silicon-rich amorphous SiN:H network in which H makes up 13% of the atoms (Si<sub>52</sub>N<sub>56</sub>H<sub>16</sub> cell), reaction Si-H + NH3 → Si-NH2 + H2 of one molecule with one Si-H bond, at one 1.49 Å bond picked for a low product, with the attacked Si bonded to 1 H, 2 N and 1 Si, and the leaving H to 1 Si | PBE0-D3(BJ) on r²SCAN+rVV10 geometries (remark: barely checked against measurements; the glass is a bond-switching model; probably about 0.2 eV too low, to judge by coupled cluster on molecules) | TS energy (relative to the isolated molecule and bare glass) 0.68 eV | reaction barrier measured from the molecule's most stable state beside the bond 1.19 eV
amorphous SiO2 of ordinary density, built by bond switching, reaction Si-O + HBr → Si-Br + H-O of one molecule with one Si-O bond, at one 1.6 Å bond picked as typical, with the attacked Si bonded to 4 O, and the leaving O to 2 Si at an angle of 147° to the bond | r²SCAN+rVV10 (remark: barely checked against measurements; the glass is a bond-switching model; probably about 0.2 eV too low, to judge by coupled cluster on molecules; the highest of 3 saddles; the attacked bond doesn't fully break; a higher saddle may lie on the way) | TS energy (relative to the isolated molecule and bare glass) 1.96 eV | reaction barrier measured from the molecule's most stable state beside the bond 1.94 eV